First-principles data

At the r²SCAN molecular dynamics level, the recoil ejection of Co from the surface of bare Co(0001) (kick 50° from the outward normal at a random open azimuth to the Co atom, which has 9 Co-Co bonds to the surface and is outermost, 0.63 nm² cell at 0 K) (remark: not checked against measurements) shows an outward kinetic energy left to the Co once it has escaped (estimated after a recoil of 8.514 eV) of 0.03 eV, an outward kinetic energy left to the Co once it has escaped (estimated after a recoil of 10.42 eV) of 1.42 eV and an outward kinetic energy left to the Co once it has escaped (estimated after a recoil of 13.45 eV) of 3.34 eV.